## ordered ZnSe0.5Te0.5 (I-42d, No. 122), (110) slab, slab thickness = 10.4 Å
SOGGA results
CBM depth below vacuum: 3.72 eV

## Hg2Zn2S3Te (P3m1), (11-20) surface, 4.0 Å film
DFT (LDA) results
CBM depth below vacuum: 3.76 eV

## SnW2S4Se2 (Cm, No. 8), 2D sheet, 2-layer
HSE06@PBE results
remark: doubtful
CBM depth below vacuum: 4.78 eV

## AuBa2P (R-3m, No. 166), (11-20) slab, slab thickness = 18.5 Å
DFT-PBEsol results
CBM depth below vacuum: 2.86 eV